We ran MACE-MPA-0 (machine-learned potential) on ZrSiC₂ (space group P6₃mc) and found that its elastic modulus C44 is 23.29 GPa.

When HfWSi (space group P3m1) is calculated with PET-OMat-S (machine-learned potential), the elastic modulus C44 is 91.70 GPa, the Poisson's ratio from the Hill-averaged bulk and shear moduli is 0.352, the longitudinal sound velocity vl (polycrystalline) is 4.254 km/s, the vt (polycrystal) is 2.032 km/s and the Debye temperature from elastic wave velocities is 259.7 K.

We ran PET-OMAD-S (machine-learned potential) on In₄AlBAs₆ (space group P3m1) and found that its elastic modulus C44 is 23.44 GPa, its Poisson's ratio from the Hill-averaged bulk and shear moduli is 0.322, its empirical Vickers hardness estimate is 3.684 GPa, its longitudinal sound velocity vl (polycrystalline) is 4.200 km/s, its vt (polycrystal) is 2.154 km/s and its Debye temperature from elastic wave velocities is 245.9 K.

We ran SevenNet-l3i5 (machine-learned potential) on α-LiAlO₂ and found that its elastic modulus C44 is 54.17 GPa, its Poisson's ratio from the Hill-averaged bulk and shear moduli is 0.236, its longitudinal sound velocity vl (polycrystalline) is 8.919 km/s, its vt (polycrystal) is 5.245 km/s and its Debye temperature from elastic wave velocities is 854.8 K. Measurements on LiAlO2 (phase not stated) find a Debye temperature of 676 K (calorimetric, low-temperature heat capacity).

We ran SevenNet-l3i5 (machine-learned potential) on Mn₃Fe₃Sn₂ (space group P-6m2) and found that its elastic modulus C44 is 51.25 GPa.

We ran MACE-MPA-0 (machine-learned potential) on YNdO3 (space group P3m1) and found that its elastic modulus C44 is 69.62 GPa, its Poisson's ratio from the Hill-averaged bulk and shear moduli is 0.390, its longitudinal sound velocity vl (polycrystalline) is 5.216 km/s, its vt (polycrystal) is 2.215 km/s and its Debye temperature from elastic wave velocities is 303.6 K.

We ran PBEsol on MgSiNSb (space group P3m1) and found that its elastic modulus C44 is 11.93 GPa.

We ran SevenNet-0+D3(BJ) (machine-learned potential) on CdZrO3 (space group R3c) and found that its elastic modulus C44 is 64.23 GPa, its Poisson's ratio from the Hill-averaged bulk and shear moduli is 0.333, its longitudinal sound velocity vl (polycrystalline) is 6.210 km/s, its vt (polycrystal) is 3.104 km/s and its Debye temperature from elastic wave velocities is 437.7 K.

We ran GFN1-xTB (tight binding) on In₂PAs (space group R-3m) and found that its elastic modulus C44 is 95.72 GPa, its Poisson's ratio from the Hill-averaged bulk and shear moduli is 0.314, its longitudinal sound velocity vl (polycrystalline) is 4.597 km/s, its vt (polycrystal) is 2.393 km/s and its Debye temperature from elastic wave velocities is 295.6 K.

We ran MACE-MPA-0+D3(BJ) (machine-learned potential) on Cd₂SnSiO₆ (space group R3) and found that its elastic modulus C44 is 26.82 GPa, its Poisson's ratio from the Hill-averaged bulk and shear moduli is 0.353, its longitudinal sound velocity vl (polycrystalline) is 5.671 km/s, its vt (polycrystal) is 2.700 km/s and its Debye temperature from elastic wave velocities is 396.6 K.

We ran PET-OMat-S (machine-learned potential) on RhCuAl₄ (space group P4/mmm) and found that its elastic modulus C44 is 43.22 GPa, its Poisson's ratio from the Hill-averaged bulk and shear moduli is 0.318, its longitudinal sound velocity vl (polycrystalline) is 6.085 km/s, its vt (polycrystal) is 3.143 km/s and its Debye temperature from elastic wave velocities is 409.6 K.

When Sn (space group I4/mmm) is calculated with PW91 (remark: doubtful), the elastic modulus C44 is 16.60 GPa, the Poisson's ratio from the Hill-averaged bulk and shear moduli is 0.296, the empirical Vickers hardness estimate is 2.405 GPa, the longitudinal sound velocity vl (polycrystalline) is 3.295 km/s, the vt (polycrystal) is 1.774 km/s and the Debye temperature from elastic wave velocities is 174.0 K. In the lab, Sn (I41/amd) shows a Vickers hardness of 5 kgf/mm² (typical value), a transverse speed of sound of 1.67 km/s (298 K, rolled) and a Debye temperature of 200 K (calorimetric, limit T to 0 K). In the lab, Sn (beta (white tin), I41/amd) shows a Poisson's ratio of 0.33. In the lab, Sn (white, I41/amd) shows a longitudinal speed of sound of 3.3 km/s (298 K).